Simulation summary

| crystal | case | theory | remark | work function [eV] |
|---|---|---|---|---|
| ZrSeTe | 2D form, +3% biaxial strain in its plane | PBEsol | doubtful | 4.92 |
| SnGeTe$_{4}$ | 2D form | WC | - | 5.12 |
| SnCuO$_{2}$ | 2D form, -1.6% uniaxial strain along a shortest lattice vector | PBE | doubtful | 5.03 |
| VWS2Se2 | sheet | PBE | - | 5.49 |
| TaS$_{2}$ (tantalum disulphide) | 2D form | PBEsol | - | 5.11 |
| RuCrCl$_{6}$ | 2D form | r2SCAN | - | 6.11 |
| TaMoS$_{2}$Se$_{2}$ | 2D form, +2% biaxial strain in its plane | PBE | - | 5.65 |
| GeVS$_{2}$Se$_{2}$ | 2D form, on the lattice of TiVS2Se2 | PBEsol | - | 5.14 |
| NbSe$_{2}$ (niobium(IV) selenide) | 2D form, -2.4% uniaxial strain in its plane, at right angles to a shortest lattice vector | PBEsol | - | 5.54 |
| TiSnSe2S2 | sheet | PBE | doubtful | 5.97 |
| ZrSnSe$_{4}$ | 2D form, +2% uniaxial strain in its plane, at right angles to a shortest lattice vector | optB88-vdW | - | 6.24 |
| TaMoSe4 | sheet, -3% uniaxial strain in its plane, at right angles to a shortest lattice vector | rev-vdW-DF2 | - | 5.62 |